Crystal, System, Theory, Remark, Result
CCN(ads) on CoSi2(111) with Si termination, -, rev-vdW-DF2, -, shortest bond from adsorbate C to surface Si 2.00 Å; shortest bond from adsorbate C to surface Co 2.04 Å; shortest bond from adsorbate N to surface Si 1.85 Å; C-C bond length within the adsorbate 1.35 Å; C-N bond length within the adsorbate 1.23 Å
CH3CCHC adsorbed on Ni/Si-terminated NiSi(111), -, rev-vdW-DF2, -, shortest bond from adsorbate C to surface Si 1.85 Å; shortest bond from adsorbate C to surface Ni 2.11 Å; longest C-C bond length within the adsorbate 1.50 Å; C-H bond length within the adsorbate 1.10 Å
CHC adsorbed on Co/Si-terminated CoSi(100) precovered with 15.4 Si per nm², 1.17 nm² cell, rev-vdW-DF2, the surface itself rearranges, shortest bond from adsorbate C to surface Si 1.82 Å; shortest bond from adsorbate C to surface Co 2.29 Å; C-C bond length within the adsorbate 1.52 Å; C-H bond length within the adsorbate 1.10 Å